DFT results

PBEsol run on Ti2Zr2O in P4/mmm, on the lattice of Hf2Zr2O finished: c33 = 108.3 GPa, c44 = 67.97 GPa, Poisson's ratio (Hill) = 0.251, polycrystalline P-wave velocity = 5.594 km/s, vt (polycrystal) = 3.227 km/s, Debye temperature from elastic constants = 407.9 K
PBEsol run on Ba2Mo2NO5 in P4/mmm finished: c33 = 368.5 GPa, c44 = 104.4 GPa, Poisson's ratio (Hill) = 0.259, polycrystalline P-wave velocity = 6.955 km/s, vt (polycrystal) = 3.964 km/s, Debye temperature from elastic constants = 559.4 K
r²SCAN run on Al5P2AsSb2 in I-4m2 finished: c33 = 107.0 GPa, c44 = 51.19 GPa, Poisson's ratio (Hill) = 0.260, HV (empirical estimate) = 6.187 GPa, polycrystalline P-wave velocity = 5.989 km/s, vt (polycrystal) = 3.411 km/s
r²SCAN run on ScAs in P63/mmc finished: c33 = 204.9 GPa, c44 = 71.30 GPa, Poisson's ratio (Hill) = 0.224, polycrystalline P-wave velocity = 6.061 km/s, vt (polycrystal) = 3.616 km/s, Debye temperature from elastic constants = 430.5 K
r²SCAN run on CaIn2Se4 in P-42m finished: c33 = 36.83 GPa, c44 = 4.07 GPa, Poisson's ratio (Hill) = 0.391
PBEsol run on WMo8 in I4/mmm finished: c33 = 502.5 GPa, c44 = 112.0 GPa, Poisson's ratio (Hill) = 0.301, polycrystalline P-wave velocity = 6.346 km/s, vt (polycrystal) = 3.386 km/s, Debye temperature from elastic constants = 452.9 K
PBEsol run on CdCN2 (cadmium cyanamide) in R-3m finished: c33 = 265.2 GPa, c44 = 11.77 GPa, Poisson's ratio (Hill) = 0.386, polycrystalline P-wave velocity = 5.202 km/s, vt (polycrystal) = 2.242 km/s, Debye temperature from elastic constants = 319.8 K
PBEsol run on Zr3PtNiAgAl3 in P-6 finished: c33 = 165.6 GPa, c44 = 91.28 GPa, Poisson's ratio (Hill) = 0.336, polycrystalline P-wave velocity = 5.279 km/s, vt (polycrystal) = 2.624 km/s, Debye temperature from elastic constants = 340.3 K
r²SCAN run on ZrTlAl2 in P4/mmm finished: c33 = 140.6 GPa, c44 = 37.51 GPa, Poisson's ratio (Hill) = 0.346
BEEF-vdW run on BaZn2P2 in P-3m1 finished: c33 = 122.6 GPa, c44 = 33.45 GPa, Poisson's ratio (Hill) = 0.228, polycrystalline P-wave velocity = 4.731 km/s, vt (polycrystal) = 2.810 km/s, Debye temperature from elastic constants = 326.9 K
PBEsol run on Ba4Hf3O10 in I4/mmm finished: c33 = 262.0 GPa, c44 = 61.20 GPa, Poisson's ratio (Hill) = 0.266, polycrystalline P-wave velocity = 5.627 km/s, vt (polycrystal) = 3.178 km/s, Debye temperature from elastic constants = 425.8 K
PBEsol run on CsCuC2 in P42/mmc finished: c33 = 19.37 GPa, c44 = 2.04 GPa, Poisson's ratio (Hill) = 0.320